{"formula": "a free-standing (010) film of 6 cation layers cut from polar orthorhombic (Pca21) ZrO2", "case": "polar axis c, with 2 HF taken up on each face per 27 Å² cell", "xc": "HSE06 on r2SCAN+rVV10 geometries", "remark": "not checked against measurements; sensitive to the arrangement of H; the k-mesh can miss a band edge", "average bulk-based EA of the two surfaces [eV]": 3.26}
{"formula": "reaction Ni(CH2CHCH2)(Cp)* → Ni(CH2CHCH)(Cp)* + H* on Ni-terminated δ-Ni2Si(100) (axes b < a < c)", "xc": "harmonic transition-state theory on rev-vdW-DF2", "remark": "this method missed its lab check on barriers; an adsorbate's ring lies on the surface, and has nearly left its metal", "log10 of the rate constant of the forward reaction in s⁻¹ at 200 °C": 9.5, "log10 of the rate constant of the forward reaction in s⁻¹ at 300 °C": 10.0, "log10 of the rate constant of the forward reaction in s⁻¹ at 400 °C": 10.4, "log10(k_rev/s⁻¹) at 300 °C, per site at unit coverages": 10.5}
{"formula": "Ge(111) with one H on each top Ge atom", "case": "etch step (*Ge)3GeBr + Br2(g) → (*Ge)2GeBr2 + *GeBr (Br2 breaking the Ge-Ge back bond), 1.25 nm² surface cell", "xc": "rev-vdW-DF2//r2SCAN+rVV10", "remark": "not checked against measurements; a ligand bridges two atoms, which the equation doesn't show; other bonds change too", "reaction energy from the separated reactants to the product [eV]": 0.09}
{"formula": "α-Al2O3", "sg": "R-3c", "case": "Ge on Al's site, net spin 1 μB at charge 0 and 0 μB at charge -1", "xc": "r2SCAN", "remark": "one charge is never the lowest (negative U); this method missed its lab check", "(0/−1) defect level above the top of the valence band [eV]": 4.52, "(0/−1) defect level below the bottom of the conduction band [eV]": 2.63}